Computed values

compound	symmetry	system	method	result
LuNiAs	P63/mmc	-	DFT-r2SCAN	calculated density 9.97 g/cm³; formation energy ΔEcp relative to the most competing phases 32 meV atom⁻¹; cohesive energy 5.05 eV/atom; DOS at EF 0.31 per eV per atom
K2MgCrF6	P4/mmm	-	r2SCAN+U	calculated density 3.28 g/cm³; formation energy ΔEcp relative to the most competing phases 34 meV atom⁻¹
Sr2HfO4	Cmce	-	DFT-r2SCAN	electronic contribution to the dielectric constant from r2SCAN 3.77
CsMoCl4	P4/mmm	-	r2SCAN+U+rVV10	E_form -1.55 eV/atom
CsTcH8	Cc	-	DFT-r2SCAN	E_form -0.13 eV/atom
ScRu2Pd2Al3	R3m	-	DFT-r2SCAN	modulus of rigidity (G) 82 GPa; Young's modulus 213 GPa
Li2MnCl5	C2/m	-	r2SCAN+U+rVV10	calculated density 2.51 g/cm³; formation energy ΔEcp relative to the most competing phases 30 meV atom⁻¹
Fe3NiP4	Pmc21	-	DFT-r2SCAN	net magnetization 0.00 Bohr magnetons per atom
NaCuMn2O6	Cmcm	-	r2SCAN+rVV10	calculated density 4.14 g/cm³; formation energy ΔEcp relative to the most competing phases 13 meV atom⁻¹; cohesive energy 4.66 eV/atom
ScGaF6	R-3	-	DFT-r2SCAN	theoretical direct band gap 7.48 eV
V3Re5B4	Amm2	-	DFT-r2SCAN	calculated density 14.07 g/cm³; formation energy ΔEcp relative to the most competing phases 41 meV atom⁻¹; cohesive energy 6.87 eV/atom; DOS at EF 0.63 per eV per atom
Cs3Cd2As2F13	C2/m	-	DFT-r2SCAN	volume 17.6 Å3/atom
Tm2TeS2	Immm	-	DFT-PBEsol	calculated density 6.32 g/cm³
NaVSi2O6	C2/c	-	r2SCAN+rVV10	net magnetization 0.00 Bohr magnetons per atom
lithium orthothiostannate	C2/c	-	DFT-PBEsol	net magnetization 0.00 Bohr magnetons per atom
Pt8In2Al	P4/mmm	-	DFT-r2SCAN	net magnetization 0.00 Bohr magnetons per atom
GdMgPt	P-62m	-	DFT-PBE	theoretical energy band gap 0.00 eV
CeLu2Si2C	P4/mmm	-	DFT-r2SCAN	maximum local magnetic moment 0.91 Bohr magnetons; saturation magnetisation μ_0M_s 0.00 T; absolute value of the spin polarization at EF 0.0 %; lowest energy among non-FM spin configurations, referenced to FM -8 meV per magnetic atom
Mn2ScTaO6	R3	-	DFT-r2SCAN	calculated density 6.22 g/cm³; formation energy ΔEcp relative to the most competing phases 6 meV atom⁻¹; cohesive energy 6.39 eV/atom
ThI2Cl2	I41md	-	r2SCAN+rVV10	calculated density 5.48 g/cm³; formation energy ΔEcp relative to the most competing phases 89 meV atom⁻¹; cohesive energy 4.28 eV/atom
BaRh2O4	C2/m	spin-paired calculation	DFT-r2SCAN	theoretical direct band gap 1.74 eV
KCu2GeTe4	I-42m	-	DFT-r2SCAN	volume 29.7 Å3/atom
TaVC2	R-3m	-	DFT-r2SCAN	volume 10.1 Å3/atom
TlLuSCl2	Pnma	-	r2SCAN+rVV10	calculated density 6.16 g/cm³; cohesive energy 4.52 eV/atom
LaHfSbO6	P312	-	DFT-r2SCAN	calculated density 6.84 g/cm³; cohesive energy 6.27 eV/atom
Hg2I3Br	Pmm2	gap: HSE06, wavelength: 589, thickness: 500	r2SCAN+D3 with independent particles and HSE06's gap	ion-clamped dielectric constant within the independent-particle approximation (IPA) 5.19
SrCu2CoOSe2	C2	-	DFT-r2SCAN	calculated density 6.20 g/cm³; formation energy ΔEcp relative to the most competing phases 80 meV atom⁻¹; cohesive energy 4.19 eV/atom
Li2MnTeO6	R3	-	DFT-PBE	theoretical direct band gap 1.15 eV
La2CdSb4	P-4m2	-	r2SCAN+rVV10	E_form -0.93 eV/atom
RbTaMoO6	Ima2	-	DFT-r2SCAN	calculated density 5.33 g/cm³; cohesive energy 6.08 eV/atom
Ra2NiRhO6	Fm-3m	-	r2SCAN+U	calculated density 8.72 g/cm³; formation energy ΔEcp relative to the most competing phases 66 meV atom⁻¹
CsFeMo2O8	P-3	-	r2SCAN+U	maximum local magnetic moment 4.05 Bohr magnetons; saturation magnetisation μ_0M_s 0.00 T; lowest energy among non-FM spin configurations, referenced to FM -2 meV per magnetic atom